{"compound": "Pb₅Te₃SSe", "space_group": "Cm, #8", "method": "SevenNet-0 (machine-learned potential)", "remark": "without LO-TO splitting", "highest-frequency Γ mode without LO–TO splitting [cm^-1]": 153}
{"compound": "Pb₃Sn₂SeTe₄", "space_group": "R3̄m, #166", "system": "biaxial ε∥ = +1.6%, (112̄0) plane", "method": "PBEsol", "E(ε) − E(0) [meV atom⁻¹]": 4.505, "average in-plane normal stress (+ tensile, − compressive) [GPa]": 1.396}
{"compound": "ZnIn₂SnN₄", "space_group": "I4̄, #82", "method": "PET-OMAD-S (machine-learned potential)", "heat of formation [eV/atom]": -0.04}
{"compound": "VZnBr4", "space_group": "C2/m", "method": "r2SCAN+rVV10", "remark": "not the ground state", "average electron effective mass [m0]": 0.60}
{"compound": "BaGe2I6", "space_group": "R-3m", "method": "r2SCAN+rVV10", "heat of formation [eV/atom]": -1.08}
{"compound": "Ba₂CoAgC", "space_group": "P4/mmm, #123", "system": "at a pressure of 1.5 GPa", "method": "mBEEF", "mean atomic volume [A^3/atom]": 24.4}
{"compound": "B₂NP", "space_group": "P3m1, #156", "system": "biaxial ε∥ = +3%, (112̄0) plane", "method": "PBEsol", "E(ε) − E(0) [meV atom⁻¹]": 26.54, "average in-plane normal stress (+ tensile, − compressive) [GPa]": 15.20}
{"compound": "SrAuSb", "space_group": "P6̄m2, #187", "system": "-0.8% uniaxial deformation along [112̄0]", "method": "r2SCAN+SOC", "density of states within about 0.2 eV of the Fermi energy [states/eV per atom]": 0.134}
{"compound": "Ba₃Hf₃Sb₂P₄", "space_group": "P1̄, #2", "method": "r2SCAN", "crystal density [g/cc]": 6.721, "mean nearest-neighbour distance [Å]": 2.812, "lattice parameter a [Å]": 7.085, "lattice parameter b [Å]": 7.139, "length of lattice vector c [Å]": 7.757, "average nearest-neighbor distance around P (CN = 3) [Å]": 2.695}
{"compound": "Ca₂La₄CoNi₃", "space_group": "Cm, #8", "system": "biaxial ε∥ = -1%, (001) plane", "method": "r2SCAN", "mean atomic volume [A^3/atom]": 26.3}
{"compound": "Pt₂PdCu₃", "space_group": "P4/mmm, #123", "method": "PBEsol+SOC", "density of states within about 0.2 eV of the Fermi energy [states/eV per atom]": 0.957}
{"compound": "Lu2S2Te", "space_group": "Immm", "method": "LMBJ", "average electron effective mass [m0]": 0.42}
{"compound": "AgPS", "space_group": "Pnma", "system": "+1.2% biaxial strain in the (001) plane", "method": "r2SCAN", "longest P bond length in the first coordination shell [Å]": 2.413, "strain along the (001) plane normal [%]": -1.229}
{"compound": "TiV₂TaSi₄", "space_group": "Pmm2, #25", "method": "vdW-DF2", "density of states within about 0.2 eV of the Fermi energy [states/eV per atom]": 0.602}
{"compound": "Na₄AuBr₂Cl", "space_group": "P2/m, #10", "method": "TASK", "calculated bandgap energy [eV]": 4.26}
{"compound": "TiMoSSe₃", "space_group": "P3m1, #156", "method": "HSE06+D3(BJ)", "mean atomic volume [A^3/atom]": 19.1}
{"compound": "HfSc₃Ta₄Ga₄", "space_group": "I4mm, #107", "system": "-3% uniaxial deformation along [100]", "method": "PBEsol", "mean atomic volume [A^3/atom]": 18.3}
{"compound": "Mg2SeTe", "space_group": "I-42d", "system": "+1.5% biaxial strain in the (100) plane", "method": "HSE03", "calculated direct band gap [eV]": 2.999}
{"compound": "K₂AuBr₂Cl₂", "space_group": "Cmmm, #65", "system": "biaxial ε∥ = -1.5%, (001) plane", "method": "vdW-DF3-opt1", "density of states within about 0.2 eV of the Fermi energy [states/eV per atom]": 0.388, "E(ε) − E(0) [meV atom⁻¹]": 1.754, "average in-plane normal stress (+ tensile, − compressive) [GPa]": -0.670}
{"compound": "In₃GaP₃As", "space_group": "R3m, #160", "method": "SevenNet-0 (machine-learned potential)", "remark": "without LO-TO splitting", "highest-frequency Γ mode without LO–TO splitting [cm^-1]": 333}
{"compound": "AlB2-type NbB₂", "space_group": "P6/mmm, #191", "system": "+3.6% [112̄0]/[0001] shear strain", "method": "PBEsol+DMFT", "maximum long-time d-shell magnetic moment in the paramagnetic phase [μ_B]": 0.097, "largest unscreened (instantaneous) d-shell local moment [μ_B]": 1.678, "quasiparticle mass enhancement factor m*/mb": 1.062}
{"compound": "CsLiCu₂Br₄", "space_group": "I222, #23", "method": "vdW-DF3-opt1", "harmonic mean of the directional hole effective masses [m0]": 1.335}
{"compound": "Cd₄SnGeO₈", "space_group": "C2/m, #12", "system": "biaxial ε∥ = +1%, (010) plane", "method": "MACE-MPA-0 (machine-learned potential)", "remark": "without LO-TO splitting", "highest-frequency Γ mode without LO–TO splitting [cm^-1]": 588}
{"compound": "Sc₃CoAl₃Si₂", "space_group": "P6̄2m, #189", "method": "r2SCAN+rVV10", "mean atomic volume [A^3/atom]": 16.3}
{"compound": "CrS", "space_group": "P6₃/mmc, #194", "method": "PBEsol", "remark": "not the ground state", "heat of formation [eV/atom]": -0.52, "lab value": "CrS (phase not stated): formation enthalpy = -0.80657 eV/atom (298 K)"}
{"compound": "Ca₄HgO₅", "space_group": "I4/m, #87", "method": "PBEsol", "remark": "doubtful", "harmonic mean of the directional hole effective masses [m0]": 1.623}
{"compound": "BeCd₂Te₃", "space_group": "P3m1, #156", "system": "biaxial ε∥ = -1.2%, (0001) plane", "method": "r2SCAN", "wavenumber of the lowest-lying optical phonon at the Brillouin zone centre (negative if imaginary) [cm^-1]": 20.31, "relative permittivity εr (electronic contribution, averaged over directions)": 7.376, "directionally averaged long-wavelength refractive index": 2.716}
{"compound": "AlLa₂Y", "space_group": "P4/mmm, #123", "system": "at the lattice parameters of MgLa₂Y", "method": "r2SCAN", "remark": "without LO-TO splitting", "highest-frequency Γ mode without LO–TO splitting [cm^-1]": 151}
{"compound": "ScCu₂Ga", "space_group": "P4/mmm, #123", "method": "HSE06", "B0 [GPa]": 92}
{"compound": "RbTe", "space_group": "Pbam, #55", "method": "SCAN+rVV10", "heat of formation [eV/atom]": -0.99}
{"compound": "SrPtO₃", "space_group": "Imma, #74", "system": "biaxial ε∥ = +2%, (100) plane", "method": "HSE06", "longest Pt bond length in the first coordination shell [Å]": 2.067, "strain along the (100) plane normal [%]": -1.588}
{"compound": "CsBaAs", "space_group": "P4/nmm", "method": "HSEsol", "calculated bandgap energy [eV]": 1.30}